Calculated properties

Task: estimate the ωB97M(2) with measured sublimation enthalpies result for the reaction Ru(tmm)(CO)3(g) + H2(g) → Ru(s) + 2 C2H4(g) + 3 CO(g) (tmm: trimethylenemethane) (remark: the same calculation in ωB97M-V missed its lab check).
Answer: ΔH_298K for the reaction 2.12 eV

Task: estimate the CCSD(T) with measured sublimation enthalpies and rev-vdW-DF2's formation energy of the solid result for the reaction NbCl5(g) + 13/2 SiH2I2(g) → NbSi2(s) + 5/4 SiCl4(g) + 13/4 SiI4(g) + 13/2 H2(g).
Answer: ΔH_298K for the reaction -3.59 eV

Q: What does ωB97M(2) with measured sublimation enthalpies and rev-vdW-DF2's formation energy of the solid give for the reaction 5 Ta(CH3)3Cl2(g) + 32 SiHCl3(g) → Ta5Si3(s) + 15 SiCl3CH3(g) + 14 SiCl4(g) + 27/2 H2(g) + 5 HCl(g) (remark: the same calculation in ωB97M-V missed its lab check)?
A: The ΔH_298K for the reaction is -13.21 eV.

Task: estimate the ωB97M(2) with measured sublimation enthalpies result for the overall ALD reaction Mo(CH2CHCH2)4(g) + 12 H2O2(g) → Mo(s) + 12 CO2(g) + 22 H2(g) (remark: the same calculation in ωB97M-V missed its lab check).
Answer: ΔH_298K for the reaction -35.26 eV

Q: What does CCSD(T) with measured sublimation enthalpies and rev-vdW-DF2's formation energy of the solid give for the reaction 3 Al(CH3CH(CH2)CH3)3(g) + TaCp(CO)4(g) → Al3Ta(s) + CpH(g) + 4 CH3CH(CH3)CH3(g) + 5 CH3C(CH2)CH3(g) + 4 CO(g)?
A: The ΔH_298K for the reaction is 1.83 eV.

Task: estimate the ωB97M(2) with measured sublimation enthalpies and rev-vdW-DF2's formation energy of the solid result for the reaction Ni(CH2CHCH2)Cp(g) + 4 SiH3Cl(g) → NiSi2(s) + CpH(g) + CH3CHCH2(g) + 2 SiCl2(g) + 5 H2(g) (remark: the same calculation in ωB97M-V missed its lab check).
Answer: ΔH_298K for the reaction 1.92 eV

Task: estimate the CCSD(T) with measured sublimation enthalpies result for the reaction Rh(CH2CHCH2)(CO)2(g) + 2 H2O(g) → Rh(s) + 2 CO2(g) + 3/2 C2H2(g) + 3 H2(g).
Answer: ΔH_298K for the reaction 2.61 eV

Q: What does CCSD(T) with measured sublimation enthalpies give for the reaction IrCp(CO)2(g) + 5/4 NH3(g) → Ir(s) + 3/4 CpH(g) + 5/4 HCN(g) + 2 CO(g) + 3/2 H2(g)?
A: The ΔH_298K for the reaction is 2.90 eV.

Task: estimate the CCSD(T) with measured sublimation enthalpies and rev-vdW-DF2's formation energy of the solid result for the reaction Ni(dmap)2(g) + 1/3 Si3H8(g) → NiSi(s) + 2 CH3N(CH3)CH2C(CH3)O(g) + 7/3 H2(g) (dmap: 1-dimethylamino-2-propoxide).
Answer: ΔH_298K for the reaction 0.07 eV

Q: What does ωB97M(2) with measured sublimation enthalpies and rev-vdW-DF2's formation energy of the solid give for the reaction Al(CH3)3(g) + CoCl2(g) → CoAl(s) + 1/2 C2H6(g) + 2 CH3Cl(g) (remark: the same calculation in ωB97M-V missed its lab check)?
A: The ΔH_298K for the reaction is -1.64 eV.

Task: estimate the ωB97M(2) with measured sublimation enthalpies and rev-vdW-DF2's formation energy of the solid result for the reaction 2 MoOCl4(g) + 7/2 SiH3N(CH3)2(g) → MoSi2(s) + MoO2Cl2(g) + 3/2 SiCl4(g) + 7/2 CH3NCH2(g) + 7 H2(g) (remark: the same calculation in ωB97M-V missed its lab check).
Answer: ΔH_298K for the reaction -2.15 eV

Task: estimate the CCSD(T) with measured sublimation enthalpies and rev-vdW-DF2's formation energy of the solid result for the reaction Ti(CH3)2Cp2(g) + 2/3 Si3H8(g) → TiSi2(s) + 12/5 CpH(g) + 52/15 H2(g).
Answer: ΔH_298K for the reaction 0.51 eV